Computed values

compound  method  shortest nearest-neighbour distance across the interface [Å]  interface dipole [eV]
cubic cobalt monosilicide (110) on top of cubic cadmium selenide (110)  r2SCAN+rVV10  2.27  0.612
orthorhombic molybdenum digermanide (101) on top of cubic cadmium sulfide (110)  r2SCAN+rVV10  2.33  -0.315